r2SCAN0 predicts that trigonal Ca<sub>2</sub>F<sub>12</sub>Li<sub>2</sub>NdY (P3) (remark: 4f levels left out) has a calculated SOC-corrected band gap of 11.69 eV.

HSE06 gives monoclinic AlFe<sub>2</sub>MnO<sub>12</sub>Y<sub>4</sub> (P2<sub>1</sub>/c) a calculated SOC-corrected band gap of 2.78 eV.